Computed values

Task: estimate the ωB97M-V//r2SCAN+rVV10 with a CCSD(T) cluster correction result for the ligand transfer F* + Si(CH3)3(OCH3) → OCH3* + SiF(CH3)3, which hands OCH3 to a top Si atom (originally bonded to 3 O and 1 F) on α-cristobalite SiO2(101) with 4.9 F atoms per nm² (1.63 nm² cell) (remark: not checked against measurements).
Answer: adsorption energy of the unreacted molecule (negative = exothermic) -0.47 eV, reaction energy at infinite separation of both reactants and products -0.26 eV, reaction energy before product desorption, relative to the separated reactants -0.60 eV and desorption energy of the gaseous reaction product 0.34 eV

Q: What does HSE06-D3(BJ)//r2SCAN+rVV10 give for the reaction PH2C(CH3)3(g) → PHC(CH3)3* + H* (dissociative adsorption) at the two atoms of one dimer (bare As and bare As) on clean AlAs(001)-c(4×4)β (the dimer is the middle one of its block, 1.28 nm² cell) (remark: not checked against measurements)?
A: The energy of adsorption of the unreacted species (exothermic taken as negative) is -0.60 eV and the E_product − E_separated reactants at the lowest-energy site found is -0.78 eV.

Task: estimate the rev-vdW-DF2//r2SCAN+rVV10 result for the reaction Si3H8(g) → Si3H7* + H* (dissociative adsorption; Si3H7 goes to the Ge rest atom and H to the Ge adatom) at an adatom and the nearest rest atom (bare Ge and bare Ge) on clean Ge(111)-2×2 with adatoms (1.66 nm² cell) (remark: not checked against measurements).
Answer: precursor-state adsorption energy before reaction (negative = bound) -0.46 eV and energy of reaction, from isolated reactants to product -0.88 eV

Q: What does r2SCAN+rVV10 give for the etch step *InCl2 + HCl(g) → *InCl2-Cl + H (on 1 O) (HCl splitting its H-Cl bond; once the site has reacted with 2 HCl) on clean bixbyite In2O3(111) surface (1.78 nm² cell) (remark: not checked against measurements; the reference surface relaxed to a lower form)?
A: The adsorption energy of the pre-reaction complex (negative if exothermic) is -0.60 eV.

Q: What does r2SCAN+rVV10 give for the etch step SF4(g) → F (on 1 W) + SF3 (on 1 O) (SF4 breaking its S-F bond) on bare m-WO3(001) surface (1.08 nm² cell) (remark: not checked against measurements)?
A: The adsorption energy of the unreacted molecule (negative = exothermic) is -1.02 eV and the reaction energy referenced to the separated reactants is -0.41 eV.

Task: estimate the HSE06-D3(BJ)//r2SCAN+rVV10 result for the ligand transfer F* + AlCl(CH3)2 → CH3* + AlFCl(CH3), which hands CH3 to the added Zr atom (originally bonded to 6 F) on (100) surface of β-ZrF4 with one ZrF4 unit added (1.54 nm² cell) (remark: not checked against measurements).
Answer: adsorption energy of the unreacted molecule (negative = exothermic) -1.58 eV and energy of the separated products relative to the separated reactants, in the most stable surface configuration found 0.37 eV

Q: What does r2SCAN+rVV10 give for the reaction Zn(CH3)2(g) → ZnCH3* + CH3* (dissociative adsorption; ZnCH3 goes to the As atom and CH3 to the Ga atom) at two top atoms that face each other across a trough (bare Ga and bare As) on adsorbate-free GaAs(110) (1.35 nm² cell) (remark: not checked against measurements)?
A: The precursor-state adsorption energy before reaction (negative = bound) is -0.72 eV and the energy of reaction, from isolated reactants to product is -0.93 eV.

Task: estimate the rev-vdW-DF2//r2SCAN+rVV10 result for the reaction O-Ta(NtBu)(NEt2)2* + H2O → O-Ta(NtBu)(NEt2)(OH)* + HNEt2 (co-reactant's ligand exchange; following O-H* + Ta(NtBu)(NEt2)3 → O-Ta(NtBu)(NEt2)2* + HNEt2; the grafted Ta is bonded to two O of the surface) on monoclinic HfO2(-111) ALD starting surface with 2.3 terminal hydroxyls and 2.3 bridging hydroxyls (OH) per nm² (1.31 nm² cell) (remark: not checked against measurements).
Answer: precursor-state adsorption energy before reaction (negative = bound) -1.09 eV, E_rxn (separated products vs. separated reactants) -0.85 eV, energy change from the separated reactants to the separated products, at the energetically preferred site found -1.04 eV, reaction energy ΔE, separated reactants → adsorbed products (before desorption) -1.02 eV and energy cost of desorbing the gaseous product from the surface 0.17 eV

Q: What does HSE06-D3(BJ)//r2SCAN+rVV10 give for the reaction Ga-N-H* + AlCl3 → Ga-N-AlCl2* + HCl (next cycle's ligand exchange; following N-H* + GaMe3 → N-GaMe2* + CH4 and then N-GaMe2* + NH3 → N-GaMe(NH2)* + CH4 and then N-GaMe(NH2)* + NH3 → N-Ga(NH2)2* + CH4; the grafted Ga is bonded to one N and one NH2 of the surface) on β-Si3N4(0001) with 6.0 NH2 and 6.0 NH per nm² (1.50 nm² cell) (remark: not checked against measurements)?
A: The energy of adsorption of the unreacted species (exothermic taken as negative) is -2.97 eV and the E_rxn at the preferred site among those considered (non-interacting reactants to non-interacting products) is -1.07 eV.

Q: What does rev-vdW-DF2//r2SCAN+rVV10 give for the etch step HF(g) → F (on 1 Al) + H (on 1 O), with the surface's O-Al and O-Al parted (HF splitting its H-F bond, starting over Al and O) on amorphous Al2O3 surface with 7.2 fluorine atoms per square nanometer (1.11 nm² cell) (remark: not checked against measurements; one patch of a glass that a learned potential made; the surface is metastable, as it has a lower form)?
A: The adsorption energy of the pre-reaction complex (negative if exothermic) is -0.92 eV and the ΔE_rxn from isolated reactants to product is -1.35 eV.

Task: estimate the RPBE//r2SCAN+rVV10 result for the etch step (*Si)2SnCl2 + Cl(g) → (*Si)SnCl3 + *Si• (Cl• breaking the Sn-Si back bond, from the Sn side; once the site has reacted with 1 Cl2; Sn in place of the reacting Si atom) on Si(100)-(2×1):Cl with one Cl on each dimer atom (1.18 nm² cell) (remark: not checked against measurements; includes the strain of a crowded layer; without the halogen atom's spin-orbit coupling).
Answer: adsorption energy of the unreacted molecule (negative = exothermic) -0.22 eV and reaction energy referenced to the separated reactants -1.11 eV

Q: What does ωB97M-V//r2SCAN+rVV10 give for the ligand transfer F* + Si(CH3)3(OCH3) → OCH3* + SiF(CH3)3, which hands OCH3 to a top Li atom (originally bonded to 5 F) on LiF (100) surface (1.18 nm² cell) (remark: not checked against measurements)?
A: The adsorption energy of the unreacted molecule (negative = exothermic) is -0.56 eV and the energy of the separated products relative to the separated reactants, in the most stable surface configuration found is 0.49 eV.

Q: What does RPBE//r2SCAN+rVV10 give for the ligand transfer F* + AlCl(CH3)2 → CH3* + AlFCl(CH3), which hands CH3 to a top Zr atom (originally bonded to 5 F and 3 O; already with 2 CH3 in place of as many F) on F-terminated m-ZrO2(-111) (18.0 F nm⁻²) (1.33 nm² cell) (remark: not checked against measurements; the starting surface has a lower form; the surface is metastable, as it has a lower form)?
A: The adsorption energy of the unreacted molecule (negative = exothermic) is 0.03 eV.

Task: estimate the rev-vdW-DF2//r2SCAN+rVV10 result for the etch step (*C)3CF + F(g) → (*C)2CF2 + *C• (F• breaking the C-C back bond) on diamond(111), with one F on each top C atom (0.88 nm² cell) (remark: not checked against measurements).
Answer: adsorption energy of the unreacted molecule (negative = exothermic) -0.15 eV

Task: estimate the HSE06-D3(BJ)//r2SCAN+rVV10 result for the reaction InMe3 → InMe2* + Me* (dissociative adsorption) on adsorbate-free InP(110) (1.47 nm² cell) (remark: not checked against measurements).
Answer: precursor-state adsorption energy before reaction (negative = bound) -1.53 eV, energy of reaction, from isolated reactants to product -1.73 eV and best-site reaction energy, separated reactants to product (best of the sites found) -1.87 eV

Q: What does r2SCAN+rVV10 give for the reaction Si2H6(g) → SiH3* + SiH3* (dissociative adsorption; SiH3 goes to the Al adatom and SiH3 to the Al rest atom) at an adatom and the nearest rest atom (bare Al and bare Al) on clean AlN(0001)-2×2 with Al adatoms (1.00 nm² cell) (remark: not checked against measurements)?
A: The energy of adsorption of the unreacted species (exothermic taken as negative) is -0.95 eV.

Q: What does RPBE//r2SCAN+rVV10 give for the ligand transfer F* + In(CH3)3 → CH3* + InF(CH3)2, which hands CH3 to a top Sc atom (originally bonded to 5 F) on fivefold site on the (100) surface of ScF3 (1.62 nm² cell) (remark: not checked against measurements)?
A: The adsorption energy of the unreacted molecule (negative = exothermic) is -0.10 eV and the energy of the separated products relative to the separated reactants, in the most stable surface configuration found is 2.07 eV.

Q: What does rev-vdW-DF2//r2SCAN+rVV10 give for the reaction N2H4(g) + Cl* → N2H3* + HCl(g) (exchange with a surface group; the molecule's H atom bonds to the surface group's Cl atom, and the rest of the molecule stays on the surface) at a surface Ga atom on otherwise clean GaN(11-20) (a neighbouring N bears H, 1.14 nm² cell) (remark: not checked against measurements)?
A: The energy of adsorption of the unreacted species (exothermic taken as negative) is -1.97 eV and the energy of reaction ΔEr (reactants and products both separated) is 0.27 eV.

Q: What does RPBE//r2SCAN+rVV10 give for the reaction Zn(C2H5)2(g) → ZnC2H5* + C2H5* (dissociative adsorption; ZnC2H5 goes to the As atom and C2H5 to the In atom) at a threefold atom at the trench's edge and the dimer atom that it bears (bare In and bare As) on clean InAs(001)-(2×4)β2 (2.96 nm² cell) (remark: not checked against measurements)?
A: The precursor-state adsorption energy before reaction (negative = bound) is 0.34 eV and the energy of reaction, from isolated reactants to product is -0.39 eV.

Task: estimate the ωB97M-V//r2SCAN+rVV10 result for the ligand transfer F* + Zn(CH3)2 → CH3* + ZnF(CH3), which hands CH3 to a top Hf atom (originally bonded to 6 F) on HfF4(100) (1.52 nm² cell) (remark: not checked against measurements).
Answer: adsorption energy of the unreacted molecule (negative = exothermic) -0.84 eV, reaction energy at infinite separation of both reactants and products 1.15 eV, reaction energy before product desorption, relative to the separated reactants -0.83 eV and desorption energy of the gaseous reaction product 1.97 eV

Q: What does HSE06-D3(BJ)//r2SCAN+rVV10 give for the etch step (*Ge)2(*SiH)Ge• + CH2F2(g) → (*Ge)2(*SiH)GeF + CH2F(g) (the dangling bond taking F from CH2F2) on (2×1)-reconstructed Si0.5Ge0.5(100) surface with each dimer atom terminated by one hydrogen atom (1.22 nm² cell) (remark: not checked against measurements; one random arrangement of the alloy)?
A: The adsorption energy of the pre-reaction complex (negative if exothermic) is -0.18 eV, the energy of reaction for infinitely separated reactants and products is 0.44 eV, the energy of the adsorbed products relative to the separated reactants is 0.23 eV and the energy required to desorb the volatile reaction product is 0.21 eV.

Q: What does RPBE//r2SCAN+rVV10 give for the etch step SF6(g) → 2 F (each on 2 Ni) + SF4 (on 2 Ni), where the SF4 is held only through its F, with no bond from its S to the surface (SF6 breaking its S-F bond) on bare nickel (100) facet (0.96 nm² cell) (remark: not checked against measurements)?
A: The adsorption energy of the unreacted molecule (negative = exothermic) is 0.18 eV and the reaction energy referenced to the separated reactants is -1.70 eV.

Task: estimate the RPBE//r2SCAN+rVV10 result for the reaction Al(CH3)3(g) → Al(CH3)2* + CH3* (dissociative adsorption; Al(CH3)2 goes to the C atom and CH3 to the Si atom) at an atom of a step's edge and a top atom bonded to it (bare C and bare Si) on otherwise hydrogen-terminated 4H-SiC(0001) surface with steps one bilayer high (2.62 nm² cell) (remark: not checked against measurements).
Answer: precursor-state adsorption energy before reaction (negative = bound) 0.21 eV

Task: estimate the rev-vdW-DF2//r2SCAN+rVV10 result for the reaction PH3(g) → PH2* + H* (dissociative adsorption; PH2 goes to the Al atom and H to the Sb atom) at two bonded surface atoms (bare Al and bare Sb) on clean AlSb(110) (1.61 nm² cell) (remark: not checked against measurements).
Answer: precursor-state adsorption energy before reaction (negative = bound) -0.85 eV, energy of reaction, from isolated reactants to product -0.15 eV and best-site reaction energy, separated reactants to product (best of the sites found) -0.45 eV

Task: estimate the r2SCAN+rVV10 result for the ligand transfer Cl* + Hacnac → acnac* + HCl (acnac = 4-iminopent-2-en-2-olate), which hands acnac to a top Cu atom (originally bonded to 3 Cl) on CuCl (110) surface (1.60 nm² cell) (remark: not checked against measurements; other bonds change too; the whole slab distorted, so it may not be the real surface).
Answer: adsorption energy of the unreacted molecule (negative = exothermic) -1.19 eV

Task: estimate the HSE06-D3(BJ)//r2SCAN+rVV10 result for the ligand transfer F* + TiCl4 → Cl* + TiFCl3, which hands Cl to a top Y atom (originally bonded to 8 F) on YF3 (010) surface (1.66 nm² cell) (remark: not checked against measurements).
Answer: adsorption energy of the unreacted molecule (negative = exothermic) -1.09 eV, reaction energy at infinite separation of both reactants and products -0.14 eV, reaction energy before product desorption, relative to the separated reactants -1.23 eV and desorption energy of the gaseous reaction product 1.09 eV

Q: What does r2SCAN+rVV10 give for the ligand transfer F* + AlCl(CH3)2 → Cl* + AlF(CH3)2, which hands Cl to a top Al atom (originally bonded to 5 F; already with 1 Cl in place of as many F) on α-AlF3(01-12) at its fivefold site (1.92 nm² cell) (remark: not checked against measurements; other bonds change too)?
A: The adsorption energy of the unreacted molecule (negative = exothermic) is -1.89 eV.

Task: estimate the ωB97M-V//r2SCAN+rVV10 result for the reaction O-GaEt2* + N2O → O-GaEt(OEt)* + N2 (oxidant's insertion; following O-H* + GaEt3 → O-GaEt2* + C2H6; the grafted Ga is bonded to one O and one OH of the surface) on hydroxylated (010) surface of β-Ga2O3 with terminal and bridging OH densities of 5.8 and 5.8 nm⁻², respectively (1.37 nm² cell) (remark: not checked against measurements).
Answer: precursor-state adsorption energy before reaction (negative = bound) -0.42 eV, E_rxn (separated products vs. separated reactants) -3.73 eV, energy change from the separated reactants to the separated products, at the energetically preferred site found -4.33 eV, reaction energy ΔE, separated reactants → adsorbed products (before desorption) -3.95 eV and energy cost of desorbing the gaseous product from the surface 0.22 eV

Q: What does r2SCAN+rVV10 give for the ligand transfer F* + HCOOH → HCOO* + HF, which hands HCOO to a top Zn atom (originally bonded to 5 F) on ZnF2 (110) surface (1.65 nm² cell) (remark: not checked against measurements)?
A: The adsorption energy of the unreacted molecule (negative = exothermic) is -1.45 eV, the reaction energy before product desorption, relative to the separated reactants is -0.92 eV and the energy of the separated products relative to the separated reactants, in the most stable surface configuration found is -0.61 eV.

Q: What does RPBE//r2SCAN+rVV10 give for the etch step *SnBr + HBr(g) → *SnBr-Br + H (on 1 O) (HBr splitting its H-Br bond; once the site has reacted with 1 HBr) on rutile-structured SnO2 (110) surface without adsorbates (1.29 nm² cell) (remark: not checked against measurements; sensitive to the slab's thickness)?
A: The adsorption energy of the pre-reaction complex (negative if exothermic) is 0.26 eV.

Task: estimate the r2SCAN+rVV10 result for the reaction AlHMe2 → AlMe2* + H* (dissociative adsorption) on bare W(110) (1.13 nm² cell) (remark: not checked against measurements).
Answer: precursor-state adsorption energy before reaction (negative = bound) -3.10 eV, energy of reaction, from isolated reactants to product -3.19 eV and best-site reaction energy, separated reactants to product (best of the sites found) -3.26 eV

Task: estimate the rev-vdW-DF2//r2SCAN+rVV10 result for the reaction NH3 → NH2* + H* (dissociative adsorption) on uncovered Rh(111) surface (0.99 nm² cell) (remark: not checked against measurements; its electronic state is in doubt; r2SCAN+rVV10's magnetism here may be an artefact).
Answer: precursor-state adsorption energy before reaction (negative = bound) -1.13 eV and energy of reaction, from isolated reactants to product -0.96 eV